DFT results

ordered MnPd$_{2}$Si$_{0.5}$Ge$_{0.5}$ (Amm2), spins alternating (100) planes by PBEsol -> atomic volume 14.4 Å3/atom
Zr-Nb-Au compound ZrNb$_{6}$Au (Amm2) by PET-MAD-S 1.6 (machine-learned potential) -> arithmetic mean of the Voigt and Reuss shear moduli 39.24 GPa, Young's modulus E in the Hill approximation 107.1 GPa, ν$_{H}$ 0.364, longitudinal acoustic velocity (polycrystalline average) 4.407 km/s, aggregate shear-wave velocity V$_{S}$ 2.036 km/s, Debye temperature Θ$_{D}$ from the average sound velocity 258.0 K
bcc Ar by LDA (VWN) -> electron band mass 0.61 mₑ [experimental value: Ar (solid, Fm-3m): electron mass = 0.5 m_e (from Wannier series of Xe impurity, impurity exciton spectra)]
barium manganese indium oxide (BaMn$_{4}$InO$_{7}$) (F$\bar{4}$3m) by r2SCAN -> atomic volume 14.1 Å3/atom
BaCaSeTe (P21/m), Pm order with 50% unlike pairs by PET-OMAD-S+D3(BJ) (machine-learned potential) -> atomic volume 31.5 Å3/atom
AgInSe2 (R-3m), +2% uniaxial strain along [11-20], other dimensions held by r2SCAN -> mean nearest-neighbour distance 2.799 Å, distance from indium to the closest atom in its first coordination shell 2.770 Å, d$_{max}$ from In to its first coordination shell 2.819 Å
HfZrTi2Se8, sheet, +1% uniaxial strain in its plane, at right angles to a shortest lattice vector, other dimensions held by PBEsol -> WF 5.33 eV
HfTaNb4B8 (C2/m), +2.25% biaxial strain in the (001) plane by PBEsol -> atomic volume 10.8 Å3/atom
U-Ru-Rh-Sn compound U$_{3}$RuRh$_{2}$Sn$_{3}$ (P$\bar{6}$), +1.5% biaxial strain in the (0001) plane by PBEsol+SOC -> DOS near E$_{F}$ (about ±0.2 eV) 1.707 states/eV per atom, maximum spin magnetic moment on a single atom 1.550 Bohr magnetons, maximum on-site orbital magnetic moment (absolute value) 2.291 Bohr magnetons
Rh-Sn compound Rh$_{7}$Sn$_{3}$ (C2/m), +3% uniaxial strain along [010] by r2SCAN -> DOS near E$_{F}$ (about ±0.2 eV) 0.680 states/eV per atom, uniaxial stress (tension positive) 4.235 GPa
titanium molybdenum arsenide (TiMoAs$_{2}$) (Pmc2$_{1}$), +1% uniaxial strain along [001] by SOGGA -> DOS near E$_{F}$ (about ±0.2 eV) 0.429 states/eV per atom, elastic strain energy 0.876 meV per atom, uniaxial stress (tension positive) 1.812 GPa
Zr4WN4 (I4/m) by r2SCAN -> theoretical density 8.805 g/cm³, mean nearest-neighbour distance 2.219 Å, cell parameter a 7.048 Å, lattice parameter c 4.592 Å, average nearest-neighbor distance at the 4-coordinate W site 2.201 Å
ordered InSnSb$_{0.25}$As$_{0.75}$ (P$\bar{4}$3m) by BEEF-vdW -> ΔH$_{f}$ 0.18 eV atom⁻¹
bismuth manganese oxide (BiMnO$_{3}$) (R3m) by optB88-vdW -> DOS near E$_{F}$ (about ±0.2 eV) 0.129 states/eV per atom, spin polarization P close to the Fermi level 98.06 %, maximum spin magnetic moment on a single atom 3.595 Bohr magnetons [experimental value: BiMnO3 (monoclinic perovskite, C2): ordered moment = 3.2 μB (for Mn, 20 K, neutron powder diffraction)]
CoCrS2Br2, sheet, -1% uniaxial strain along a shortest lattice vector by HSE06 -> maximum spin magnetic moment on a single atom 2.790 Bohr magnetons
TiPtSn (P63/mmc) by HSE06 -> calculated electronic band gap 0.00 eV
Ti6MoCu (I4/mmm) by r2SCAN+SOC -> DOS near E$_{F}$ (about ±0.4 eV) 1.194 states/eV per atom
Sr2Li2CoO2Se2 (I4/mmm) by PBEsol -> theoretical density 4.856 g/cm³, mean nearest-neighbour distance 2.344 Å, cell parameter a 3.898 Å, lattice parameter c 19.72 Å, average nearest-neighbor distance at the 8-coordinate Li site 2.635 Å
zirconium palladium nickel silicide (Zr$_{2}$PdNiSi$_{4}$) (Pm) by r2SCAN -> R at 589 nm 52.94 %, refractive index at 589 nm 3.620, Im(ñ) at 589 nm 3.070, refractive index at 193 nm 1.694, Im(ñ) at 193 nm 2.594
Cu-Mo compound CuMo$_{8}$ (I4/mmm) by EAM (force field) (remark: without LO-TO splitting) -> highest-frequency Γ mode without LO–TO splitting 253 cm^-1
Cr-Al compound CrAl$_{3}$ (I4/mmm), +1% uniaxial strain along [001] by PBEsol (remark: not the ground state) -> atomic volume 14.4 Å3/atom
Au-Mg compound Au$_{8}$Mg$_{3}$ (C2/m) by PBEsol -> Debye temperature Θ$_{D}$ from the average sound velocity 213.0 K
C4H16B5NO11 (P1) by PBEsol+D3 (remark: doubtful) -> hole effective mass (harmonic mean over directions) 8.683 mₑ
Li$_{5}$PO$_{5}$ (C2/m) by r2SCANh -> calculated electronic band gap 5.32 eV
WNi5Al4 (P4/mmm), -1.5% biaxial strain in the (001) plane by HSE06 -> atomic volume 11.8 Å3/atom
Ca$_{4}$H$_{6}$BrCl (C2/m), -3% uniaxial strain along [010] by B3PW91 -> calculated direct band gap 3.238 eV
Mg-Pd-In compound Mg$_{3}$Pd$_{4}$In$_{2}$ (P$\bar{3}$m1) by HSE06 -> atomic volume 17.1 Å3/atom
cesium nickel fluoride (CsNiF$_{3}$) (Pm$\bar{3}$m) by PBEsol+U -> electron band mass 2.38 mₑ
cesium sodium iridium chloride (Cs$_{2}$NaIrCl$_{6}$) (Fm$\bar{3}$m) by SevenNet-l3i5 (machine-learned potential) -> atomic volume 28.8 Å3/atom
β-RbCrCl$_{3}$ by PET-OMat-S (machine-learned potential) -> atomic volume 28.3 Å3/atom
SrSbS4 (P-1) by evGW0@r2SCAN -> calculated direct band gap 2.072 eV
La$_{4}$GeP$_{2}$Se (Cmmm) by SG4 (remark: doubtful: it includes the strain energy of another functional's geometry) -> configurational energy (P2/m ordering taken as zero) 27.18 meV per atom